We ran r2SCAN on a (001)-oriented AgCu₂PSe₄ surface [#121] (remark: may be polar) and found that its E_surf is 0.64 J m-2. We ran r2SCAN, with HSE06's ε∞ on HfMoO₄ [#13] and found that its highest Γ-point phonon frequency including LO–TO splitting is 793 cm⁻¹. When AgCuHgSiS₄ [#82] is calculated with r2SCAN, the shear modulus μ is 22 GPa and the elastic modulus (E) is 61 GPa. When a (0001)-oriented CaCuGe surface [#187] is calculated with r2SCAN, the E_surf is 1.05 J m-2.